First-principles data

Crystal & System & Functional & Remark & Static isotropic electronic polarizability α$_{iso}$ [Å^3] \\
\hline
gaseous BCl2(NH2) & name: aminodichloroborane & ωB97M-V without VV10//ωB97X-D3(BJ) & not checked against measurements & 7.66 \\
gaseous NiI(NH2) & name: amidoiodonickel & ωB97M-V without VV10//ωB97X-D3(BJ) & not checked against measurements & 12.0 \\
gaseous ZnMe(NSi2H6) & name: (disilylamido)(methyl)zinc & ωB97M-V without VV10//ωB97X-D3(BJ) & not checked against measurements & 14.5 \\
gaseous ZrCp2Me2 & name: bis(cyclopentadienyl)dimethylzirconium & ωB97M-V without VV10//ωB97X-D3(BJ) & not checked against measurements & 25.0 \\
gaseous MoF5(NHtBu) & name: (tert-butylamido)pentafluoromolybdenum & ωB97M-V without VV10//ωB97X-D3(BJ) & not checked against measurements & 16.3 \\
gaseous Ni(PF3)3 & name: tris(trifluorophosphine)nickel & ωB97M-V without VV10//ωB97X-D3(BJ) & not checked against measurements & 15.0 \\
gaseous Ru(EtCp)(dmpd) & name: (2,4-dimethylpentadienyl)(ethylcyclopentadienyl)ruthenium (DER) & ωB97M-V without VV10//ωB97X-D3(BJ) & not checked against measurements & 27.8 \\
gaseous ZnCl(OMe) & name: chloro(methoxo)zinc & ωB97M-V without VV10//ωB97X-D3(BJ) & not checked against measurements & 8.09 \\
gaseous ZnMe(NHtBu) & name: (tert-butylamido)(methyl)zinc & ωB97M-V without VV10//ωB97X-D3(BJ) & not checked against measurements & 14.7 \\
gaseous AuF & name: gold monofluoride & ωB97M-V without VV10//ωB97X-D3(BJ) & not checked against measurements & 4.26 \\
gaseous TeF5 & name: tellurium pentafluoride & ωB97M-V without VV10//ωB97X-D3(BJ) & not checked against measurements & 6.26 \\
gaseous Fe(CO)3(PH3) & name: tricarbonyl(phosphine)iron & ωB97M-V without VV10//ωB97X-D3(BJ) & not checked against measurements; a ground state's spin is unsure & 16.4 \\
gaseous SnMe3(dmae) & name: (2-dimethylaminoethoxo)trimethyltin & ωB97M-V without VV10//ωB97X-D3(BJ) & not checked against measurements & 20.8 \\
gaseous HfH2Cl2 & name: dichlorodihydridohafnium & ωB97M-V without VV10//ωB97X-D3(BJ) & not checked against measurements & 10.5 \\
gaseous OsF4 & name: osmium tetrafluoride & ωB97M-V without VV10//ωB97X-D3(BJ) & not checked against measurements; a ground state's spin is unsure & 6.02 \\
gaseous Te(tBu)2 & name: bis(tert-butyl)tellurium & ωB97M-V without VV10//ωB97X-D3(BJ) & not checked against measurements & 21.6 \\
gaseous SrF2 & name: strontium difluoride & ωB97M-V without VV10//ωB97X-D3(BJ) & not checked against measurements & 3.80 \\
gaseous ZnPh2 & name: diphenylzinc & ωB97M-V without VV10//ωB97X-D3(BJ) & not checked against measurements & 25.0 \\
gaseous Ru(dmae) & name: (2-dimethylaminoethoxo)ruthenium & ωB97M-V without VV10//ωB97X-D3(BJ) & not checked against measurements; a ground state's spin is unsure & 16.6 \\
gaseous WF5(NEtMe) & name: (ethylmethylamido)pentafluorotungsten & ωB97M-V without VV10//ωB97X-D3(BJ) & not checked against measurements & 14.3 \\
gaseous SiMe3(OiPr) & name: isopropoxytrimethylsilane & ωB97M-V without VV10//ωB97X-D3(BJ) & not checked against measurements & 15.6 \\
gaseous Ni(CO)2(OH2) & name: aquadicarbonylnickel & ωB97M-V without VV10//ωB97X-D3(BJ) & not checked against measurements & 9.98 \\
gaseous SiH2(CF3) & name: dihydrido(trifluoromethyl)silicon & ωB97M-V without VV10//ωB97X-D3(BJ) & not checked against measurements & 6.96 \\
gaseous Zn(vinyl)2 & name: divinylzinc & ωB97M-V without VV10//ωB97X-D3(BJ) & not checked against measurements & 11.3 \\
gaseous GeCl3(NHMe) & name: trichloro(methylamino)germane & ωB97M-V without VV10//ωB97X-D3(BJ) & not checked against measurements & 13.6 \\
gaseous GeClBr2 & name: dibromochlorogermyl radical & ωB97M-V without VV10//ωB97X-D3(BJ) & not checked against measurements & 13.7 \\
gaseous Mg(SMe)2 & name: bis(methanethiolato)magnesium & ωB97M-V without VV10//ωB97X-D3(BJ) & not checked against measurements & 14.5 \\
gaseous ZrMe(OMe) & name: methoxo(methyl)zirconium & ωB97M-V without VV10//ωB97X-D3(BJ) & not checked against measurements; a ground state's spin is unsure & 17.6 \\
gaseous Mo(C4H6) & name: (butadiene)molybdenum & ωB97M-V without VV10//ωB97X-D3(BJ) & not checked against measurements; a ground state's spin is unsure & 14.0 \\
gaseous SnMeF2 & name: difluoro(methyl)tin & ωB97M-V without VV10//ωB97X-D3(BJ) & not checked against measurements & 7.98 \\
gaseous Mo(NtBu)(OH) & name: (tert-butylimido)(hydroxo)molybdenum & ωB97M-V without VV10//ωB97X-D3(BJ) & not checked against measurements & 17.0 \\
gaseous ZrMeF3 & name: trifluoro(methyl)zirconium & ωB97M-V without VV10//ωB97X-D3(BJ) & not checked against measurements & 7.61 \\